DFT results

Within r2SCAN+U and HSE06, triclinic V3NiO8 (space group P1) (remark: signs depend on the cell's orientation) is found to have a piezoelectric modulus e11 of 0.01 C m⁻², a piezoelectric modulus e12 of 0.16 C m⁻², a piezoelectric modulus e13 of 0.58 C m⁻², a piezoelectric modulus e14 of 0.00 C m⁻², a piezoelectric modulus e15 of -0.14 C m⁻² and a piezoelectric modulus e16 of -0.23 C m⁻².
Within r²SCAN, triclinic CuHo2Ge4O12 (space group P-1) (at T = 300 K) is found to have an a-axis κ_ph within one 100 nm crystallite of 2.8 W/m·K, a phonon thermal conductivity in the b direction inside one 100 nm grain of 2.9 W/m·K and a single-grain lattice thermal conductivity κ_l (c axis, 100 nm grain) of 2.7 W/m·K.
Within r2SCAN+U, triclinic Cr2AlBaO8 (space group P1) (remark: has imaginary modes; may be too low, without LO-TO splitting) is found to have a phonon cut-off frequency ν_max of 1029 1/cm.
orthorhombic WBa2O5 (space group Pnma) (at T = 300 K) was studied in r²SCAN, where its lattice thermal conductivity κ_L in the a direction equals 1.2 W/m·K, its lattice contribution to the b-axis thermal conductivity equals 2.3 W/m·K and its c-axis lattice thermal conductivity equals 1.0 W/m·K.